{"compound": "gas-phase reaction WCl(NH2)5 → W(NH2)5 + Cl", "method": "a collision-limit estimate on PBE0-D3(BJ)", "remark": "not checked against measurements", "upper limit of log10 k∞ (k∞ in s⁻¹) at 200 °C": -12.0, "upper limit of log10 k∞ (k∞ in s⁻¹) at 300 °C": -6.8, "upper limit of log10 k∞ (k∞ in s⁻¹) at 400 °C": -3.2}
{"compound": "reaction Ru(acac)3* → Ru(acac)2* + acac* on Ru/Si-terminated CsCl-type RuSi(110)", "system": "acac: acetylacetonate", "method": "RPBE//rev-vdW-DF2", "remark": "DFT didn't follow the whole path; the reactant is unbound in this method, so this means little", "activation barrier relative to the adsorbed reactant [eV]": 0.47}
{"compound": "Co replacing Si at a (110) twin boundary in NiSi (MnP-type)", "system": "solute concentration per unit boundary area: 1.47 nm⁻²", "method": "RPBE", "remark": "not checked against measurements", "lowest segregation energy relative to the same kind of site in bulk NiSi (negative if bound) [eV]": -0.95}
{"compound": "reaction Al(Me-amd)(CH3)2* → Al(Me-amd)(CH3)* + CH3* on Rh(111)", "system": "Me-amd: N,N'-dimethylacetamidinate", "method": "harmonic transition-state theory on RPBE//rev-vdW-DF2", "lg(k_fwd/s⁻¹) at 200 °C": 8.6, "lg(k_fwd/s⁻¹) at 300 °C": 9.3, "lg(k_fwd/s⁻¹) at 400 °C": 9.8, "log₁₀(k_−1/s⁻¹), reverse step, per site with θ = 1 for each reacting adsorbate, T = 300 °C": 7.1, "base-10 logarithm of the reactive sticking coefficient at 300 °C": -11.5}
{"compound": "gas-phase reaction In(NEtMe)3 + H2O → In(NEtMe)2(OH) + HNEtMe", "method": "transition-state theory on CCSD(T)//PBE0-D3(BJ)", "remark": "not checked against measurements; the saddle lies below the separated products; the reactants first form a complex; the barrier from the reactants' complex may be much higher", "log10 of the effective first-order rate constant in s⁻¹ for 100 Pa of coreactant at 200 °C": 6.9, "log10 of the effective first-order rate constant in s⁻¹ for 100 Pa of coreactant at 300 °C": 6.0, "log10 of the effective first-order rate constant in s⁻¹ for 100 Pa of coreactant at 400 °C": 5.4}
{"compound": "clean Ru(0001)", "system": "tetrakis(ethylmethylamido)hafnium adsorbed on a full inhibitor layer of pyridine (bound by pyridine → pyridine*; 2.5 per nm²), 1.57 nm² supercell, gas pressure 10 Pa", "method": "transition-state theory on rev-vdW-DF2//r2SCAN+rVV10", "remark": "not checked against measurements; the inhibitors move aside, over an unknown barrier; with estimated vibrations", "log10 θ_mol,eq (fractional, non-reactive) at 250 °C": -15.9}
{"compound": "densified vitreous SiO2", "system": "one CO2 molecule, in the ring of 9 Si and 9 O atoms forming one cell's bottleneck, centred 1.87 Å from the nearest atom of the undisturbed network, closest approach 2.25 Å (O to O)", "method": "transition-state theory on r2SCAN+rVV10", "remark": "not checked against measurements; the glass is a bond-switching model; uncertain by an order of magnitude or more; a real film may be far more permeable", "decadic logarithm of the gas permeability coefficient in mol·m⁻¹·s⁻¹·Pa⁻¹ for that cell at infinite dilution and 25 °C": -59.1, "decadic logarithm of the gas permeability coefficient in mol·m⁻¹·s⁻¹·Pa⁻¹ for that cell at infinite dilution and 200 °C": -43.3, "decadic logarithm of the gas permeability coefficient in mol·m⁻¹·s⁻¹·Pa⁻¹ for that cell at infinite dilution and 400 °C": -35.3, "decadic logarithm of the gas permeability coefficient in mol·m⁻¹·s⁻¹·Pa⁻¹ for that cell at infinite dilution and 900 °C": -27.0}
{"compound": "amorphous Si3N4 film surface with NH2 and NH site densities of 4.3 and 4.3 nm⁻², respectively", "system": "reaction N-H* + Hf(MeCp)2Me(OMe) → N-Hf(MeCp)2(OMe)* + CH4 (Hf(MeCp)2Me(OMe) = methoxo(methyl)bis(methylcyclopentadienyl)hafnium) at a full inhibitor layer of acetylacetone (enol) (bound by Hacac + NH2* → C5H7O2* + NH3; 3.4 per nm²), 1.16 nm² supercell, gas pressure 10 Pa", "method": "transition-state theory on ωB97M-V//r2SCAN+rVV10", "remark": "not checked against measurements; from a constrained structure, not a true saddle; its edge-sharing tetrahedra may be unusually reactive; one patch of a glass that a learned potential made; the final products' energy is unknown; the slab has a lower form; with estimated vibrations", "log10 of the net rate per site in s⁻¹ at 150 °C, ignoring competing reactions": -88.5, "log10 of the net rate per site in s⁻¹ at 250 °C, ignoring competing reactions": -72.5, "log10 of the net rate per site in s⁻¹ at 350 °C, ignoring competing reactions": -61.6}
{"compound": "amorphous Al2O3 with 7.2×10¹⁴ OH/cm²", "system": "reaction O-[C4H12NSi]* + AlMe2(OiPr) → O-AlMe(OiPr)* + [C4H12NSi]Me (AlMe2(OiPr) = isopropoxodimethylaluminium) at a full inhibitor layer of bis(dimethylamino)dimethylsilane (bound by SiMe2(NMe2)2 + H* → SiC4H12N* + C2H7N; 1.8 per nm²), less one molecule per cell,, 1.11 nm² surface unit cell", "method": "rev-vdW-DF2//r2SCAN+rVV10", "remark": "not checked against measurements; one patch of a glass that a learned potential made; other bonds change too; the slab has a lower form", "ΔE_rxn (separated reactants → adsorbed products) [eV]": -1.70, "ΔE, separated reactants → separated products [eV]": -0.75}
{"compound": "(2×2)-O_fcc/Ir(111) at θ_O = 0.25", "system": "C atom (in C5H4N; bonded to H, N and C) of reacted pyridine (split into C5H4N (on Ir and O) and H (on Ir)), θ = 0.98 nm⁻²", "method": "RPBE ΔSCF on r2SCAN+rVV10 geometries", "remark": "its lab check passed, but had no case like this; other products may be lower", "C 1s binding energy (referenced to the Fermi level, calibrated to one measured line) [eV]": 284.60}
{"compound": "a-GaZnO (Ga:Zn = 1:2)", "system": "O atom (bonded to 3 Ga at 1.87 to 1.94 Å), pristine structure from quench run 1", "method": "LAK on r2SCAN geometries", "remark": "such values missed their lab check; a learned potential made the glass", "¹⁷O C_Q [MHz]": 4.06}
{"compound": "Co substituting for Si at the asymmetric 61.9° grain boundary (1 -5 5)/(-7 -1 1) (Σ17) in fluorite CoSi2", "system": "lowest arrangement found, 7.93 antisite atoms per nm²", "method": "r2SCAN + Landauer transport", "remark": "this method missed its lab check on pure metals' clean boundaries; a lower structure may exist; without spin, though a magnetic state lies lower; may not be converged", "RA product [fΩ m²]": 3.40, "1 − T̄ for electrons incident from the (1 -5 5) grain (T̄ = mean transmission probability) [%]": 73.2, "1 − T̄ for electrons incident from the (-7 -1 1) grain (T̄ = mean transmission probability) [%]": 72.9, "ballistic Landauer conductance per unit area [×10¹⁵ S/m²]": 0.2146}
{"compound": "HF adsorbed on the Si-terminated (112) surface of tetragonal WSi2", "method": "RPBE//rev-vdW-DF2", "remark": "the same calculation in rev-vdW-DF2 missed its lab check", "adsorption energy E_ads (negative = bound) [eV]": -0.08}
{"compound": "the gas-phase dissociative ionization e⁻ + Mo(C4H6)(CO) → Mo(C4H6) + CO⁺ + 2 e⁻", "system": "ligand: butadiene", "method": "r2SCAN-D4//ωB97X-D3(BJ)", "remark": "not checked against measurements; a ground state's spin is unsure", "thermodynamic energy threshold E_thr at 0 K [eV]": 16.22}
{"compound": "the Σ7 (321)[-111] symmetric tilt grain boundary in bcc V", "method": "r2SCAN + Landauer transport", "remark": "this method missed its lab check; may be that of a magnetically ordered state, which other functionals don't give", "RA product [fΩ m²]": 0.602, "mean reflection coefficient for electrons [%]": 56.0, "ballistic Landauer conductance per unit area [×10¹⁵ S/m²]": 0.9298}
{"compound": "hexafluorobutadiene adsorbed on bare monoclinic ZrO2(-111)", "system": "coverage 0.75 per nm², reacted: split into C4F4 (on O and Zr) and 2 × F (on Zr), 2 C-F bonds opened", "method": "rev-vdW-DF2//r2SCAN+rVV10", "remark": "not checked against measurements; other products may be lower", "adsorption energy with surface reaction, referenced to the gas-phase molecule (exothermic negative) [eV]": -3.47}